Formula  System  Functional  Remark  Bader charge of C (ground state) [e]  Bader charge of C (with the core hole, counting its charge) [e]  Adsorbate's gain of Bader electrons with the core hole (which overstates the charge transfer)  Range of the initial-state C 1s shifts over the like atoms (highest less lowest) [eV]
dried amorphous SiO2 substrate with exposed, strained silicon sites and 1.4 × 10¹⁴ free OH groups per cm²  C atom (in C6H16NSi; bonded to 3 H and C; one of 4 alike) of reacted SiH3(NiPr2) (split into C6H16NSi (on O) and H (on Si)), 0.69 nm⁻² coverage  r2SCAN on r2SCAN+rVV10 geometries  one small patch, and a learned potential made the glass; the surface is metastable, as it has a lower form; other products may be lower  -0.04  -1.11  0.06  0.24